[rev-vdW-DF2] the reaction RuH2* → RuH* + H* on Ru/Si-terminated CsCl-type RuSi(110) (remark: this method puts whole depositions too far uphill): reaction energy with each species adsorbed separately = 0.40 eV
[r2SCAN+rVV10//rev-vdW-DF2] Mo(C6H6)(CO)3* fragmentation step giving Mo(CO)3* + C6H6* on an Mo(110) slab (remark: this method puts whole depositions too far uphill): reaction energy with each species adsorbed separately = -0.88 eV
[ωB97M-V//r2SCAN+rVV10] a-SiO2 with chemisorbed Ru(CO)3(tmm·H) (OH: 4.1 nm⁻², bound through O, formed from Ru(tmm)(CO)3 + O-H*), reaction Ru(CO)3(tmm·H)* + H2 → Ru(CO)2(tmm·H)(H2)* + CO, 1.45 nm² supercell (remark: not checked against measurements; one patch of a glass that a learned potential made; the slab has a lower form): reaction energy from the separated reactants to the adsorbed products = 0.62 eV, energy of the separated products relative to the separated reactants = 0.79 eV, reaction energy for desorption of the gaseous product = 0.17 eV
[RPBE//rev-vdW-DF2] decomposition of adsorbed Ru(CH3CH(CH2)CH3)Cl(CO)3 to adsorbed Ru(CH3C(CH2)CH3)Cl(CO)3 and an adsorbed hydrogen atom on the aluminum-terminated (100) surface of RuAl (remark: this method puts whole depositions too far uphill): reaction energy with each species adsorbed separately = 0.40 eV
[optB88-vdW//rev-vdW-DF2] the reaction CH3C(C)C(CH)(CH3)O* → CH3C(C)C(C)(CH3)O* + H* on Ru(0001) (remark: not checked against measurements): reaction energy with each species adsorbed separately = -0.34 eV
[optB88-vdW//rev-vdW-DF2] the reaction CHCHCHCHCHCHO* + O* → CHCHCHCHCHCO* + OH* on Rh(111) (remark: not checked against measurements): reaction energy with each species adsorbed separately = -0.01 eV
[optB88-vdW//rev-vdW-DF2] CO2* dissociation to CO* + O* on Si-terminated PtSi(011) (cell axes ordered b < a < c) (remark: not checked against measurements; the surface itself rearranges): reaction energy with each species adsorbed separately = 0.11 eV
[optB88-vdW//rev-vdW-DF2] CH2CHCHCH2(ads) → CH2CHCCH2(ads) + H(ads) on the Ir(211) surface (remark: not checked against measurements): reaction energy with each species adsorbed separately = 0.28 eV
[RPBE//rev-vdW-DF2] reaction Ni(CH2CHCH2)(Cp)* → Ni(CH2CHCH2)* + (Cp)* on Al/Ni-terminated NiAl(110) (remark: this method puts whole depositions too far uphill): reaction energy with each species adsorbed separately = 0.00 eV
[rev-vdW-DF2//r2SCAN+rVV10] Si0.5Ge0.5(100)(2×1) with one Cl per dimer atom, etch step (*Si)SiCl3 + *Ge-Cl → *Si-*Ge + SiCl4(g), where the two that stay were already bonded before the step (SiCl4 leaving, with a neighbour's Cl; once the site has reacted with 2 HCl), 1.22 nm² surface cell (remark: not checked against measurements; includes the strain of a crowded layer; one random arrangement of the alloy): ΔE to the adsorbed final state, prior to desorption = 0.15 eV
[r2SCAN+rVV10] amorphous fluorinated silicon oxide (SiOF) with 7 at.% fluorine (simulation cell Si36F8O68), reaction Si-O + NH3 → Si-NH2 + H-O of one molecule with one Si-O bond, at one Si–O–Si bridge of 123° chosen for a low-energy transition state and product, scissile bond 1.63 Å, 4 O around the attacked Si, 2 Si around the leaving O (remark: this method missed its lab check on reaction energies; the glass is a bond-switching model): energy of reaction from the separated gas molecule and glass, negative when energetically favored = -0.07 eV
[r2SCAN+rVV10//rev-vdW-DF2] the reaction Al(N(CH3)2)2(acac)* → Al(N(CH3)2)(acac)* + N(CH3)2* on Al/Rh-terminated RhAl(110), acac: acetylacetonate (remark: this method puts whole depositions too far uphill): reaction energy with each species adsorbed separately = -0.31 eV
[r2SCAN+rVV10] SiCO glass without hydrogen (carbon content 9 at.%, represented by Si42C10O64), reaction Si-C + H2O → Si-OH + H-C of one molecule with one Si-C bond, scissile bond 2.05 Å, one site picked for a low-lying TS, Si reaction center bound to 2 O and 2 C, departing C bound to 4 Si at 100°, 101° and 113° from the scissile bond (remark: this method missed its lab check on reaction energies; the glass is a bond-switching model): energy of reaction from the separated gas molecule and glass, negative when energetically favored = -1.10 eV
[optB88-vdW//rev-vdW-DF2] BHF(ads) → BF(ads) + H(ads) on the W(110) surface (remark: not checked against measurements): reaction energy with each species adsorbed separately = -0.27 eV
[rev-vdW-DF2] SiBr3CH3* → SiBr2CH3* + Br* on the Si-terminated NbSi2(10-12) surface (remark: not checked against measurements): reaction energy with each species adsorbed separately = -1.27 eV
[r2SCAN+rVV10] porous OSG (SiCOH) with CH3/Si = 2/3 (Si27C18O45H54 cell), reaction Si-CH3 + HF → Si-F + CH4 of one molecule with one Si-CH3 bond, one bond chosen as representative, 1.84 Å long, coordination 3 O + 1 C at the attacked Si and 3 H + 1 Si at the leaving C, angles to the bond at that C 111°, 111°, 111° (remark: this method missed its lab check on reaction energies; the glass is a bond-switching model): energy change on reaction (starting from the free gas and the empty glass, by-product lost to the gas phase, negative if energetically favoured) = -1.50 eV
[r2SCAN+rVV10] clean copper (111) surface, reaction triazole → C2H3N3* (with its ring open; triazole = 1,2,4-triazole), 0.88 nm² supercell (remark: not checked against measurements): E(adsorbed products) − E(separated reactants), with the surface annealed = -1.31 eV
[RPBE//rev-vdW-DF2] Al(N(CH3)2)2* + TiF4* → Al(N(CH3)2)2F* + TiF3* on the Al-terminated γ-TiAl(110) surface (remark: this method puts whole depositions too far uphill; may include the slab's own magnetism): reaction energy with each species adsorbed separately = 0.37 eV
[optB88-vdW//rev-vdW-DF2] breakdown of Ir(CH2CHCH2)2 already adsorbed on Al/Ir-terminated IrAl(110) into Ir(CH2CHCH2)* and CH2CHCH2* (remark: this method puts whole depositions too far uphill; a bond is so stretched that an adsorbate may be little more than its pieces): reaction energy with each species adsorbed separately = -0.39 eV
[r2SCAN+rVV10//rev-vdW-DF2] NiI2* → NiI* + I* on the Si-terminated NiSi2(111) surface (remark: this method puts whole depositions too far uphill): reaction energy with each species adsorbed separately = -0.58 eV
[optB88-vdW//r2SCAN+rVV10] amorphous Al2O3 surface with an OH density of 7.2 nm⁻², reaction O-H* + WF6 → O-WF5* + HF at a full inhibitor layer of aniline (bound by aniline + OH* → C6H6N* + H2O; 4.5 per nm²), less one molecule per cell,, 1.11 nm² supercell (remark: not checked against measurements; one patch of a glass that a learned potential made; other bonds change too; the slab has a lower form): energy of the separated products relative to the separated reactants = 0.11 eV
[r2SCAN+rVV10] amorphous HfO2 surface with an OH density of 6.7 nm⁻², reaction O-H* + Hf(MeCp)2Me(OMe) → O-Hf(MeCp)2(OMe)* + CH4 (Hf(MeCp)2Me(OMe) = methoxo(methyl)bis(methylcyclopentadienyl)hafnium) at a full inhibitor layer of butanethiol (bound by BuSH + OH* → C4H9S* + H2O; 3.3 per nm²), 1.19 nm² supercell (remark: not checked against measurements; a surface atom is drawn up, over an unknown barrier; one patch of a glass that a learned potential made): reaction energy from the separated reactants to the adsorbed products = -0.58 eV
[rev-vdW-DF2] splitting of adsorbed CH2NH2 into adsorbed CH2NH and one hydrogen adatom on the silicon-terminated (210) face of TiSi (axis lengths b < c < a) (remark: not checked against measurements): reaction energy with each species adsorbed separately = -0.03 eV
[r2SCAN+rVV10//rev-vdW-DF2] the reaction CH3CH(CH3)NCHCH3* → CH3CH(CH3)NCCH3* + H* on Ni/Si-terminated NiSi(111) (remark: not checked against measurements): reaction energy with each species adsorbed separately = -0.13 eV
[RPBE//rev-vdW-DF2] elementary step HCN* + * → CN* + H* on C54-TiSi2(111) with Si termination (remark: not checked against measurements; the surface itself rearranges): reaction energy with each species adsorbed separately = 0.55 eV
[rev-vdW-DF2//r2SCAN+rVV10] otherwise H-covered diamond(111), reaction C2H4(g) → C2H4* (addition to dangling bonds; one C atom bonds to each site) at two neighbouring top atoms (bare C and bare C), 0.88 nm² cell (remark: not checked against measurements; a structure isn't fully relaxed; its electronic state is in doubt): reaction energy relative to the separated reactants = -4.13 eV
[rev-vdW-DF2] H abstraction from adsorbed SiHOC(CH3)(CHC(CH3)(O)), giving SiOC(CH3)(CHC(CH3)(O))* + H*, on Co(0001) (remark: not checked against measurements): reaction energy with each species adsorbed separately = 0.01 eV
[PBE0-D3(BJ) on r2SCAN+rVV10 geometries] phosphosilicate glass (P/Si molar ratio 0.125, simulated as Si32P4O74), reaction P-O + H2O → P-OH + H-O of one molecule with one P-O bond, at one 1.58 Å bond picked for a low transition state and for a low product, with the attacked P bonded to 4 O, and the leaving O to 1 P and 1 Si at an angle of 147° to the bond (remark: the same calculation in r2SCAN+rVV10 missed its lab check on reaction energies; the glass is a bond-switching model; other bonds change too): energy of reaction from the separated gas molecule and glass, negative when energetically favored = -0.76 eV
[optB88-vdW//r2SCAN+rVV10] H-terminated Si(100)-(2×1), one H per surface dimer atom, reaction Mo(cht)(CO)3 → Mo(cht)(CO)2* + CO (Mo(cht)(CO)3 = tricarbonyl(cycloheptatriene)molybdenum), 1.18 nm² supercell (remark: not checked against measurements): reaction energy from the separated reactants to the adsorbed products = 0.38 eV, energy of the separated products relative to the separated reactants = 0.54 eV, reaction energy for desorption of the gaseous product = 0.16 eV
[r2SCAN+rVV10] otherwise H-covered 4H-SiC(11-20), reaction Br* + H* → HBr(g) (recombinative desorption) at two bonded surface atoms (Si-Br and C-H), 1.07 nm² surface cell (remark: not checked against measurements): E_rxn to fully separated products = 4.02 eV, energy change of reaction up to the adsorbed products = 3.65 eV, energy cost of desorbing the gaseous product from the surface = 0.37 eV
[ωB97M-V//r2SCAN+rVV10] amorphous Ta2O5 surface with an OH density of 4.7 nm⁻², reaction [C2H5O]* + Hf(NMe2)4 → NMe2* + [C2H5O]Hf(NMe2)3 (Hf(NMe2)4 = tetrakis(dimethylamido)hafnium) at a full inhibitor layer of ethanol (bound by EtOH + OH* → C2H5O* + H2O; 4.7 per nm²), 1.27 nm² supercell (remark: not checked against measurements; one patch of a glass that a learned potential made; the slab has a lower form): energy of the separated products relative to the separated reactants = -0.23 eV
[optB88-vdW//rev-vdW-DF2] the reaction SiHI* → SiH* + I* on Si-terminated MnP-type RhSi(011) (axes b < a < c) (remark: not checked against measurements): reaction energy with each species adsorbed separately = 0.05 eV